Computed values

Compound, System, Functional, Remark, Result
amorphous indium gallium zinc oxide with an atomic ratio of In:Ga:Zn = 3:2:1, "Zn atom (bonded to 4 O; 2.87 Å from the defect) at an O vacancy (charge +2; the missing O was bonded to 2 In and 1 Ga; nearest metals Ga at 2.3 Å, In at 2.5 Å, In at 2.6 Å, Zn at 2.9 Å and In at 3.1 Å)", r2SCAN, "such values missed their lab check; a learned potential made the glass; the sign means little, as η is near 1", quadrupole coupling C_Q of ⁶⁷Zn -9.2 MHz; field-gradient asymmetry η 0.93
amorphous In-Zn oxide (In:Zn = 1:2), "Zn atom (bonded to 4 O at 1.96 to 1.99 Å), defect-free, quenched sample 6", LAK on r²SCAN geometries, such values missed their lab check; a learned potential made the glass, quadrupole coupling C_Q of ⁶⁷Zn -10.4 MHz
amorphous ternary oxide containing gallium and zinc in a mole ratio of 1 to 5, "Zn atom (neighbours O at 1.93, 1.95 and 1.97 Å; H at 1.69 Å; nearest metal Zn at 2.63 Å; 1.69 Å from the defect) at interstitial H (charge -1; as H on metal; nearest metals Zn at 1.7 Å, Zn at 2.0 Å, Zn at 2.4 Å, Zn at 2.5 Å and Zn at 2.9 Å)", r2SCAN, such values missed their lab check; a learned potential made the glass; usually not the lowest form at this charge, quadrupole coupling C_Q of ⁶⁷Zn -6.0 MHz; field-gradient asymmetry η 0.84
amorphous indium gallium zinc oxide with an atomic ratio of In:Ga:Zn = 1:1:2, "Zn atom (bonded to 4 O at 1.94 to 1.98 Å), quenched structure 7, no defects", LAK on r²SCAN geometries, such values missed their lab check; a learned potential made the glass, quadrupole coupling C_Q of ⁶⁷Zn 7.0 MHz
amorphous Ga-Zn oxide (Ga:Zn = 1:2), "Zn atom (bonded to 4 O; 3.27 Å from the defect) at interstitial H (charge -1; as H on metal; nearest metals Ga at 1.6 Å, Ga at 2.4 Å, Zn at 3.0 Å, Zn at 3.2 Å and Zn at 3.3 Å)", r2SCAN, "such values missed their lab check; a learned potential made the glass; usually not the lowest form at this charge; includes a lasting rearrangement of the glass; the sign means little, as η is near 1", quadrupole coupling C_Q of ⁶⁷Zn -17.8 MHz; field-gradient asymmetry η 0.95
amorphous indium gallium zinc oxide with an atomic ratio of In:Ga:Zn = 1:3:6, "Zn atom (bonded to 3 O at 1.85 to 1.90 Å), quenched structure 8, no defects", r²SCAN with semicore states, such values missed their lab check; a learned potential made the glass, quadrupole coupling C_Q of ⁶⁷Zn 60.6 MHz
amorphous ternary oxide containing gallium and zinc in a mole ratio of 1 to 1, "Zn atom (bonded to 4 O; 2.88 Å from the defect) at an O vacancy holding one H (charge +1; as H on metal; the missing O was bonded to 3 Ga; nearest metals Ga at 1.9 Å, Ga at 2.4 Å, Ga at 2.8 Å, Zn at 2.9 Å and Zn at 3.4 Å)", HSE06 on r²SCAN geometries, such values missed their lab check; a learned potential made the glass, quadrupole coupling C_Q of ⁶⁷Zn 13.5 MHz
amorphous indium gallium zinc oxide with an atomic ratio of In:Ga:Zn = 2:1:3, "Zn atom (neighbours O at 1.91, 1.92, 2.11 and 2.13 Å; nearest metal Ga at 2.88 Å; 3.93 Å from the defect) at an O vacancy (charge +2; the missing O was bonded to 1 In, 1 Ga and 2 Zn; nearest metals Zn at 2.2 Å, Ga at 2.3 Å, Zn at 2.4 Å, In at 2.6 Å and Zn at 3.4 Å)", r2SCAN, such values missed their lab check; a learned potential made the glass, quadrupole coupling C_Q of ⁶⁷Zn 31.7 MHz; field-gradient asymmetry η 0.57
amorphous indium gallium zinc oxide with an atomic ratio of In:Ga:Zn = 2:1:1, "Zn atom (bonded to 4 O; 3.91 Å from the defect) at an O vacancy (charge 0; the missing O was bonded to 1 In and 2 Ga; nearest metals In at 1.6 Å, Ga at 1.7 Å, Ga at 2.2 Å, Zn at 3.4 Å and Zn at 3.5 Å)", LAK on r²SCAN geometries, such values missed their lab check; a learned potential made the glass, quadrupole coupling C_Q of ⁶⁷Zn -19.1 MHz
amorphous Ga-Zn oxide (Ga:Zn = 2:1), "Zn atom (bonded to 4 O; 3.21 Å from the defect) at interstitial H (charge -1; as a hydroxyl; nearest metals Ga at 2.4 Å, Zn at 2.5 Å, Zn at 3.1 Å, Ga at 3.1 Å and Zn at 3.2 Å)", LAK on r²SCAN geometries, such values missed their lab check; a learned potential made the glass; it may ionize in a larger cell; metals trap two of the electrons, quadrupole coupling C_Q of ⁶⁷Zn 21.1 MHz
amorphous ternary oxide containing gallium and zinc in a mole ratio of 5 to 1, "Zn atom (bonded to 5 O; 3.30 Å from the defect) at an O vacancy (charge 0; the missing O was bonded to 3 Ga; nearest metals Ga at 1.2 Å, Ga at 1.7 Å, Ga at 2.6 Å, Ga at 3.1 Å and Ga at 3.1 Å)", r2SCAN, "such values missed their lab check; a learned potential made the glass; includes a lasting rearrangement of the glass; the sign means little, as η is near 1", quadrupole coupling C_Q of ⁶⁷Zn 12.1 MHz; field-gradient asymmetry η 0.91
amorphous In-Ga-Zn oxide (In:Ga:Zn = 4:1:1), "Zn atom (bonded to 4 O at 1.97 to 2.08 Å), defect-free, quenched sample 5", r²SCAN with semicore states, such values missed their lab check; a learned potential made the glass, quadrupole coupling C_Q of ⁶⁷Zn -14.9 MHz
amorphous ternary oxide containing indium and zinc in a mole ratio of 1 to 5, "Zn atom (bonded to 5 O; to 4 O without the defect; 3.71 Å from the defect) at an O vacancy (charge 0; the missing O was bonded to 1 In and 3 Zn; nearest metals In at 2.1 Å, Zn at 2.2 Å, Zn at 2.5 Å, Zn at 2.7 Å and Zn at 3.1 Å)", LAK on r²SCAN geometries, such values missed their lab check; a learned potential made the glass; it may ionize in a larger cell, quadrupole coupling C_Q of ⁶⁷Zn -24.7 MHz
amorphous In-Zn oxide (In:Zn = 1:3), "Zn atom (bonded to 4 O; 3.58 Å from the defect) at an O vacancy with one H 2.2 Å away (charge -1; as H on metal; the missing O was bonded to 1 In and 3 Zn; the metals nearest to the vacant site are Zn at 1.6 Å, In at 1.9 Å, Zn at 2.1 Å, Zn at 2.2 Å and Zn at 3.2 Å)", LAK on r²SCAN geometries, "such values missed their lab check; a learned potential made the glass; the structure isn't a minimum in HSE06; it may ionize in a larger cell; metals trap two of the electrons, and in HSE06 such forms are almost never as stable as charge +1", quadrupole coupling C_Q of ⁶⁷Zn 17.9 MHz
amorphous indium gallium zinc oxide with an atomic ratio of In:Ga:Zn = 4:2:3, "Zn atom (bonded to 4 O; 3.59 Å from the defect) at an O vacancy (charge +2; the missing O was bonded to 4 In; nearest metals In at 2.3 Å, In at 2.5 Å, In at 2.6 Å, Zn at 3.2 Å and In at 3.4 Å)", r2SCAN, such values missed their lab check; a learned potential made the glass, quadrupole coupling C_Q of ⁶⁷Zn -17.8 MHz; field-gradient asymmetry η 0.53
amorphous ternary oxide containing indium and zinc in a mole ratio of 1 to 1, "Zn atom (bonded to 4 O; 3.57 Å from the defect) at an O vacancy (charge +2; the missing O was bonded to 2 In and 2 Zn; nearest metals Zn at 2.4 Å, In at 2.5 Å, Zn at 2.7 Å, In at 2.8 Å and Zn at 2.9 Å)", HSE06 on r²SCAN geometries, such values missed their lab check; a learned potential made the glass, quadrupole coupling C_Q of ⁶⁷Zn -25.2 MHz
amorphous indium gallium zinc oxide with an atomic ratio of In:Ga:Zn = 5:1:6, "Zn atom (bonded to 4 O at 1.93 to 2.04 Å), quenched structure 5, no defects", r²SCAN with semicore states, such values missed their lab check; a learned potential made the glass, quadrupole coupling C_Q of ⁶⁷Zn -16.2 MHz
amorphous indium gallium zinc oxide with an atomic ratio of In:Ga:Zn = 1:1:4, "Zn atom (bonded to 4 O; 2.46 Å from the defect) at an O vacancy holding one H (charge -1; as H on metal; the missing O was bonded to 1 Ga and 2 Zn; nearest metals Zn at 1.4 Å, Ga at 1.8 Å, Zn at 2.0 Å, Zn at 3.4 Å and In at 3.6 Å)", LAK on r²SCAN geometries, "such values missed their lab check; a learned potential made the glass; it may ionize in a larger cell; metals trap two of the electrons, and in HSE06 such forms are almost never as stable as charge +1", quadrupole coupling C_Q of ⁶⁷Zn -14.7 MHz
amorphous InGaZnO4, "Zn atom (bonded to 4 O; 3.81 Å from the defect) at an O vacancy holding one H (charge -1; as H on metal; the missing O was bonded to 2 In and 2 Zn; nearest metals Zn at 1.8 Å, Zn at 2.0 Å, In at 2.1 Å, In at 2.6 Å and Zn at 3.8 Å)", r2SCAN, "such values missed their lab check; a learned potential made the glass; it may ionize in a larger cell; metals trap two of the electrons, and in HSE06 such forms are almost never as stable as charge +1", quadrupole coupling C_Q of ⁶⁷Zn 31.3 MHz; field-gradient asymmetry η 0.33